compound  symmetry  method  remark  heat of formation [eV/atom]  observed
beta-SnLi  I4₁/amd  hybrid DFT (HSE06)  doubtful: it includes the strain energy of another functional's geometry  -0.3  SnLi (ζ): formation enthalpy = -70.2 kJ/mol
PtTi₂  I4/mmm  OFR2  doubtful: it includes the strain energy of another functional's geometry  -0.7  -
EuZnSbF  P4/nmm  DFT (r2SCAN)  doubtful: it includes the strain energy of another functional's geometry  -1.9  -
AlIn₂Sr₂  C2/m  hybrid DFT (HSE06)  doubtful: it includes the strain energy of another functional's geometry  -0.4  -
MgBeSnPbAs4  I-4  hybrid DFT (HSE06)  -  -0.2  -
AuBi  Fddd  PET-MAD-S 1.6 (machine-learned potential)  -  0.0  -
Al₃Co  P6₃/mmc  DFT (r2SCAN)  -  -0.4  Al3Co (phase not stated): formation enthalpy = -36.4 kcal/mol (298 K)
A15 PtCr₃  -  DFT (LDA)  doubtful: it includes the strain energy of another functional's geometry  0.0  -
Pb3CdS2Se2  R-3m  r²SCAN+rVV10  -  -0.7  -
CuIrZr  Cmcm  MACE-MPA-0 (machine-learned potential)  -  -0.6  -
La₄Sb₃Bi  I4/mmm  DFT-PBEsol  -  -1.2  -
HfLi₂Br₆  P3̄1m  TM  doubtful: it includes the strain energy of another functional's geometry  -1.7  -
Sn₃S₅Se  P31m  rVV10  -  -0.5  -
Cr₁₀WRe  P1̄  DFT-PBEsol  -  0.0  -
Cr₅MgTe₆Se₂  R3m  DFT-PBEsol  -  -0.2  -
Sr2Cu2Zn  Immm  DFT (LDA)  doubtful: it includes the strain energy of another functional's geometry  -0.1  -
In3Au  Fm-3m  WC  -  0.0  -
Co₄P₄TeSe₃  Pc  SOGGA  -  -0.5  -
Cu₃FeZr₄  P4/mmm  PET-OMat-S (machine-learned potential)  -  -0.1  -
Tl₂Se₅  C2/m  hybrid DFT (HSE06)  -  -0.2  -
Os₂YSi₂  I4/mmm  r²SCAN+SOC  doubtful: it includes the strain energy of another functional's geometry  -0.8  -
Cu₄SrBa₃O₈  Cm  MACE-MPA-0 (machine-learned potential)  -  -1.8  -
Sr2Pd3P3  Immm  optPBE-vdW  -  -0.9  -
Ru₅Mo₃  P6̄m2  PET-MAD-S 1.6 (machine-learned potential)  -  0.1  -